{"formula": "gaseous NbCl⁻", "case": "sextet, anion of: niobium monochloride", "xc": "ωB97X-D3(BJ)", "remark": "a ground state's spin is unsure", "net Hirshfeld charge on the Nb atom [e]": -0.52, "net Hirshfeld charge on the Cl atom [e]": -0.48, "Hirshfeld spin population ρ_spin(Nb)": 4.89, "Hirshfeld spin population ρ_spin(Cl)": 0.11}
{"formula": "reaction Al(dmap)(CH3)2* → Al(dmap)(CH3)* + CH3* on Al/Ni-terminated NiAl(110)", "case": "dmap: 1-dimethylamino-2-propoxide", "xc": "optB88-vdW//rev-vdW-DF2", "remark": "the same calculation in rev-vdW-DF2 missed its lab check", "Ea from the adsorbed reactant [eV]": 0.45, "TS energy vs. gas-phase reactant [eV]": -1.12}